{"compound": "monoclinic O11SrTa2V2", "space_group": "Cc, No. 9", "method": "r2SCAN+U", "net magnetic moment [μB per atom]": 0.0}